First-principles data

1. Nb3CN2 (#71): PET-OMat-S (machine-learned potential) mean atomic volume 11 Å³ per atom